## Zr5C2N3 (R-3m, No. 166)
DFT (LDA) results
density of states within about 0.2 eV of the Fermi level: 0.254 states/eV per atom

## TaCoCr (P3m1, No. 156)
AM05 results
density of states within about 0.2 eV of the Fermi level: 0.984 states/eV per atom
mean Fermi velocity: 2.535 10⁵ m/s
spin polarisation near the Fermi level: 1.55 %
largest spin moment on one atom: 1.538 μB

## Ca6AgIn (P-6m2, No. 187)
DFT-r2SCAN results
density of states within about 0.2 eV of the Fermi level: 1.180 states/eV per atom

## TiCrCSi (R3m, No. 160), ε_[0001] = -3%, uniaxial
DFT-PBEsol results
density of states within about 0.2 eV of the Fermi level: 0.863 states/eV per atom
mean Fermi velocity: 2.356 10⁵ m/s
energy relative to the unstrained cell: 7.385 meV/atom
uniaxial stress, positive in tension: -6.728 GPa

## PdPt3SiGe3 (Pm), +1.6% biaxial strain in the (010) plane, other dimensions held
DFT-PBEsol results
density of states within about 0.2 eV of the Fermi level: 0.261 states/eV per atom
energy relative to the unstrained cell: 8.493 meV/atom
mean in-plane stress, positive in tension: 5.405 GPa

## TaSrSe2 (P-6m2, No. 187)
DFT-PBEsol results
density of states within about 0.2 eV of the Fermi level: 0.550 states/eV per atom
mean Fermi velocity: 3.459 10⁵ m/s
Drude plasma energy (mean over directions): 2.851 eV
Drude plasma energy (in the basal plane): 3.451 eV
resistivity times mean free path, ρλ (mean over directions): 23.84 10⁻¹⁶ Ω m²
resistivity times mean free path, ρλ (in the basal plane): 16.37 10⁻¹⁶ Ω m²

## CuGaO2 (R3m, No. 160)
DFT (LDA) results
density of states within about 0.2 eV of the Fermi level: 0.369 states/eV per atom
mean Fermi velocity: 1.718 10⁵ m/s

## CoPdSi2 (P21, No. 4), ε_[100] = +2.4%, uniaxial
PW91 results
density of states within about 0.2 eV of the Fermi level: 0.422 states/eV per atom

## MoReTe4 (P-6m2, No. 187)
DFT (LDA) results
density of states within about 0.2 eV of the Fermi level: 0.679 states/eV per atom
largest spin moment on one atom: 0.033 μB

## NbWS3Se (P3m1, No. 156), -1.6% biaxial strain parallel to (0001)
optB88-vdW results
density of states within about 0.2 eV of the Fermi level: 0.443 states/eV per atom

## SnMoSe4 (P-6m2)
DFT (LDA) results
density of states within about 0.2 eV of the Fermi level: 0.321 states/eV per atom

## NbSi (Cmmm, No. 65)
DFT-PBEsol results
density of states within about 0.2 eV of the Fermi level: 0.516 states/eV per atom
mean Fermi velocity: 7.200 10⁵ m/s